Computed values

We ran DFT-PBEsol on tetragonal Cu₂AuAsTe₄ (space group I4̄2m) and found that its near-Fermi-level density of states (DOS, window half-width ≈ 0.2 eV) is 0.355 states/eV per atom, its arithmetic mean of the Voigt and Reuss shear moduli is 18.10 GPa, its isotropic Young's modulus in the Voigt–Reuss–Hill (VRH) scheme is 49.34 GPa, its single-crystal elastic constant C11 is 76.54 GPa, its single-crystal elastic constant C12 is 55.05 GPa and its single-crystal elastic constant C13 is 51.19 GPa.

We ran r2SCAN+rVV10 on tetragonal NiAg₂GeS₄ (space group I4̄) (remark: doubtful: the run may have ended in a false, metastable or unconverged electronic or spin state) and found that its near-Fermi-level density of states (DOS, window half-width ≈ 0.2 eV) is 0.398 states/eV per atom and its electron spin polarization in an energy window around E_F is -99.04 %.